DFT results

Within r2SCAN, rhombohedral Ni₃Y(011̄2) in R3̄m is found to have a work function of 3.68 eV.
Within G0W0@r2SCAN (with r2SCAN's spin-orbit coupling added), Zn5SeS4 in I-4 is found to have a calculated least direct gap by G0W0 with spin-orbit coupling of 3.47 eV and a calculated excess of the least direct gap over the band gap by G0W0 with spin-orbit coupling of 0.00 eV.
orthorhombic AlFeSc in Cmcm was studied in r2SCAN, where its volume equals 16.2 Å³ per atom.
monoclinic AsNiZr₂(012) in P2₁/m (NM calculation) was studied in r2SCAN+rVV10, where its surface energy equals 1.75 J/m².